DFT results

GaN, F_N-V_Ga associate, charge +1, spin 1, about Cs symmetry, nucleus: Ga with 4 N at 1.92 to 1.95 Å, 1.92 Å from the atom with the most spin, mean of 2 alike / HSE06 (remark: the ground state is unsure) / C_Q(⁶⁹Ga) -9.42 MHz / η 0.78 / N↑ − N↓ in the atom's Voronoi cell -0.005 electrons / local s-channel spin population (PAW-sphere projection) -0.006 electrons / local p-channel spin population (PAW-sphere projection) -0.011 electrons / d contribution to the site's PAW-sphere spin magnetisation 0.009 electrons